DFT results

We ran r2SCAN on KCuCoSe₂ (I4̄m2, #119) and found that its heat of formation is -0.66 eV/atom.
We ran r2SCAN on MgMnO2(OH)2 (Fdd2) and found that its heat of formation is -1.92 eV/atom.
We ran r2SCAN on Ba₂AgAuBi₂ (P6̄m2, #187) and found that its heat of formation is -0.86 eV/atom.
We ran r2SCAN on ZrPtSn (F4̄3m, #216) and found that its heat of formation is -1.15 eV/atom.
We ran r2SCAN on SrMnGe (Amm2, #38) and found that its heat of formation is -0.49 eV/atom.
When UFeSi₂ (P2₁/m, #11) is calculated with r2SCAN, the heat of formation is -0.45 eV/atom.
When Ca2CrO4 (Cmce) is calculated with r²SCAN+U, the heat of formation is -2.82 eV/atom.
When Li₂PdSi₂ (R3̄m, #166) is calculated with r2SCAN, the heat of formation is -0.28 eV/atom.
We ran r²SCAN+rVV10 on KAg2SI (Fmm2) and found that its heat of formation is -0.63 eV/atom.
When Heusler LuPd2Pb (Fm-3m) is calculated with r2SCAN, the heat of formation is -0.72 eV/atom.
We ran r²SCAN+rVV10 on Y₄P₃ (I4/mmm, #139) and found that its heat of formation is -1.58 eV/atom.
When LiDyS₂ (R3̄m, #166) is calculated with r²SCAN+rVV10, the heat of formation is -2.11 eV/atom.